{"compound": "orthorhombic PbSnFe", "space_group": "Ima2, No. 46", "system": "AFM stacking of FM (001) layers", "method": "hybrid DFT (HSE06)", "density of states within about 0.4 eV of the Fermi level [states/eV per atom]": 0.346, "largest spin moment on one atom [μB]": 3.090, "energy relative to the ferromagnetic start [meV per Fe atom]": 5.35}
{"compound": "L12 FeNi3", "space_group": "Pm-3m, No. 221", "method": "DFT-LDA", "net moment [μB/atom]": 1.17, "experiment": "saturation moment per atom 1.2 μB (Cu3Au type, 0 K, ordered state)"}
{"compound": "rhombohedral SnIn2Cu4", "space_group": "R-3m, No. 166", "method": "DFT (PBEsol)", "volume [Å³/atom]": 16.9}
{"compound": "C3H12GaN", "space_group": "R3m", "system": "at 8 GPa", "method": "r2SCAN+D3(BJ)", "remark": "without LO-TO splitting", "top optical phonon [cm-1]": 3172}
{"compound": "monoclinic Au2Ni", "space_group": "C2/m, No. 12", "method": "DFT (r2SCAN)", "net moment [μB/atom]": 0.21}
{"compound": "VMo2NbS8", "space_group": "P2/m", "method": "PET-OMAD-S (machine-learned potential)", "remark": "without LO-TO splitting", "top optical phonon [cm-1]": 432}
{"compound": "CaYSe2", "space_group": "R-3m", "method": "DFT (PBEsol)", "bulk modulus [GPa]": 68}
{"compound": "cubic LiSe2", "space_group": "Pa-3, No. 205", "method": "DFT-LDA", "density of states within about 0.4 eV of the Fermi level [states/eV per atom]": 0.767}
{"compound": "tetragonal ZnBa2F6", "space_group": "I4/mmm, No. 139", "system": "under biaxial strain of -1% in the (110) plane", "method": "PET-OMAD-S+D3(BJ) (machine-learned potential)", "volume [Å³/atom]": 14.4}
{"compound": "cubic PdPt7", "space_group": "Fm-3m, No. 225", "system": "under biaxial strain of +0.75% in the (001) plane", "method": "DFT (r2SCAN)", "volume [Å³/atom]": 15.3}
{"compound": "cubic Ni3CoSe4", "space_group": "P-43m, No. 215", "system": "under biaxial strain of -0.5% in the (110) plane", "method": "DFT-LDA", "energy relative to the unstrained cell [meV/atom]": 0.226, "mean in-plane stress, positive in tension [GPa]": -0.444}
{"compound": "monoclinic Sb3N5", "space_group": "C2/c, No. 15", "method": "PET-MAD-S 1.6 (machine-learned potential)", "volume [Å³/atom]": 17.5}
{"compound": "GeSi3O8", "space_group": "Cmmm", "system": "on the lattice of SnSi3O8", "method": "GW (G0W0 from r2SCAN)", "theoretical band gap [eV]": 5.55}
{"compound": "Sc3Ga2N5", "space_group": "I-4m2", "method": "B3PW91", "theoretical band gap [eV]": 3.62}
{"compound": "hexagonal InMgB4", "space_group": "P6/mmm, No. 191", "method": "r2SCAN+D3(BJ)", "density of states within about 0.2 eV of the Fermi level [states/eV per atom]": 0.149}
{"compound": "InAlTe2", "space_group": "I4/mcm", "method": "DFT-LDA", "theoretical band gap [eV]": 0.00}